Simulation summary

Q: What does DFT (r2SCAN) give for the [1-210](10-15) symmetric tilt GB (tilt axis, then GB plane) in hcp Ru?
A: The minimum Ru–Ru separation is 2.38 angstrom.